Task: estimate the DFT (r2SCAN) result for tetragonal Sc2OsZn (#123).
Answer: position of the reflectivity dip 750 nm and reflectance at the dip 45 %

Q: What does hybrid DFT (HSE06) give for monoclinic RbTaCl6 (#15)?
A: The theoretical bandgap is 3.95 eV.

Task: estimate the DFT (r2SCAN) result for tetragonal MoGeSi (#129).
Answer: distance between nearest silicon atoms 2.42 Å, nearest-neighbour Mo–Si distance 2.55 Å and nearest-neighbour Mo–Ge distance 2.68 Å

Q: What does DFT (r2SCAN) give for monoclinic Ce4TiO4Se4 (#12)?
A: The nearest-neighbour Ti–O distance is 1.92 Å, the nearest-neighbour Ce–O distance is 2.33 Å, the nearest-neighbour Ti–Se distance is 2.68 Å and the nearest-neighbour Ce–Se distance is 3.10 Å.

Task: estimate the DFT (r2SCAN) result for monoclinic CrRh3As4 (#6).
Answer: number of 4p electrons per arsenic atom in filled states 3.4 and barycentre of the filled part of the As 4p band referenced to the Fermi energy -4.59 eV

Task: estimate the DFT (r2SCAN) result for tetragonal ScZrCoZn (#99).
Answer: heat of formation -0.34 eV per atom

Task: estimate the DFT (r2SCAN) result for tetragonal Ni2PdCuN (#123).
Answer: nickel site moment 0.40 μB, palladium site moment 0.16 μB and nitrogen site moment 0.04 μB

Q: What does DFT (r2SCAN) give for CaPd3 (Pm-3m)?
A: The average Bader volume per Ca atom is 11.3 Å3 and the average Bader volume per Pd atom is 19.0 Å3.

Task: estimate the r2SCAN+U shifted to the HSE06 gap result for monoclinic CaMnF4 (#15).
Answer: long-wavelength limit of the optical refractive index n∞ 1.49, optical permittivity ε_opt 2.21, refractive index at 589 nm 1.49, long-wavelength birefringence 0.009, optical anisotropy Δn (589 nm) 0.010 and Abbe coefficient 87

Q: What does DFT (r2SCAN) give for Hf4Zr2Ga3N3 (C2/c)?
A: The cell volume per atom is 15.6 Å^3/atom.

Q: What does DFT (r2SCAN) give for monoclinic Sc4Mn2Ga3C3 (#15)?
A: The number of 3d electrons per scandium atom in filled states is 1.8, the number of 3d electrons per manganese atom in filled states is 5.6, the barycentre of the filled part of the Mn 3d band referenced to the Fermi energy is -2.47 eV, the number of 4s electrons per gallium atom in filled states is 1.2, the barycentre of the filled part of the Ga 4s band referenced to the Fermi energy is -6.02 eV and the number of 4p electrons per gallium atom in filled states is 2.3.

Task: estimate the DFT (r2SCAN) result for tetragonal AgIn3 (#123).
Answer: 450 nm reflectance 89 %, 550 nm reflectance 88 %, 633 nm reflectance 88 % and 650 nm reflectance 88 %

Q: What does DFT (r2SCAN) give for hexagonal La3CoWO6S3 (#176)?
A: The G-modulus is 58.2 GPa, the Young's modulus is 149 GPa, the Poisson ratio (ν) is 0.28, the ρ_calc is 6.69 g/cc, the bulk modulus −V(∂P/∂V) is 115 GPa and the elastic anisotropy index Aᵁ is 0.11.

Q: What does DFT (r2SCAN) give for monoclinic Cu6Zn3Sn3Se4S8 (#8)?
A: The C11 is 128 GPa, the C12 is 35.2 GPa, the C13 is 59.6 GPa, the C22 is 118 GPa, the C23 is 60.0 GPa and the C33 is 97.9 GPa.

Task: estimate the r2SCAN+U result for Mn3FeO8 (P63mc).
Answer: mn* parallel to the (001) plane 6.3 m₀ and electron effective mass along c 36 m₀

Task: estimate the r2SCAN+U result for Sr3Fe2MoO9 (P-3m1).
Answer: ab-plane hole mass 1.0 m₀ and hole effective mass along [001] 1.4 m₀

Task: estimate the DFT (r2SCAN) result for orthorhombic Hf2ZrSb (#63).
Answer: number of 5d electrons per hafnium atom in filled states 3.1, barycentre of the filled part of the Hf 5d band referenced to the Fermi energy -1.83 eV, number of 4d electrons per zirconium atom in filled states 3.2, barycentre of the filled part of the Zr 4d band referenced to the Fermi energy -2.05 eV, number of 5s electrons per antimony atom in filled states 1.5 and barycentre of the filled part of the Sb 5s band referenced to the Fermi energy -10.53 eV

Q: What does r2SCAN+rVV10 give for SrPt2Bi2 (P21/m)?
A: The 450 nm reflectance is 40 %, the 550 nm reflectance is 46 %, the 633 nm reflectance is 50 % and the 650 nm reflectance is 52 %.

Task: estimate the DFT (r2SCAN) result for Zr3CuGa3 (C2/m).
Answer: avg. Bader charge (Zr) 1.39 e, avg. Bader charge (Cu) -0.77 e and avg. Bader charge (Ga) -1.13 e

Q: What does DFT (r2SCAN) give for orthorhombic NaCa2HgF8 (#47)?
A: The hull distance is 68 meV per atom, the cohesive energy Ec is 4.07 eV per atom, the ρ_calc is 4.66 g/cc and the formation energy per atom including spin-orbit coupling is -3.011 eV per atom.

Task: estimate the r2SCAN+rVV10 result for triclinic C28H22Cl2CuN6O2S2 (#2).
Answer: size of the O NMR quadrupolar coupling CQ 5.20 MHz, frequency of the uppermost O NQR line 1.39 MHz, main component Vzz of the EFG tensor at S 29.4 ×10²¹ V/m², EFG asymmetry parameter η at the S site 0.74, size of the S NMR quadrupolar coupling CQ 49.3 MHz and frequency of the uppermost S NQR line 26.8 MHz

Task: estimate the DFT (r2SCAN) result for Au3ZnSb2 (I4/mmm).
Answer: free-carrier plasma energy without interband screening 8.12 eV, minimum unscreened ħω_p over polarizations 7.98 eV, position of the lowest plasmon resonance 10.27 eV, −ε1/ε2 at 633 nm 1.4, solar absorptance of an opaque sample 18 % and T_lum (film thickness 10 nm) 19 %

Task: estimate the DFT (r2SCAN) result for tetragonal LaRuGeF (#129).
Answer: average Bader volume per La atom 20.2 Å3, average Bader volume per Ru atom 18.7 Å3, average Bader volume per Ge atom 20.4 Å3 and average Bader volume per F atom 13.3 Å3

Task: estimate the DFT (r2SCAN) result for CaAg3O(PO4)3 (P21/m).
Answer: avg. Bader charge (Ag) 1.32 e, avg. Bader charge (Ca) 1.69 e, avg. Bader charge (P) 3.86 e and avg. Bader charge (O) -1.32 e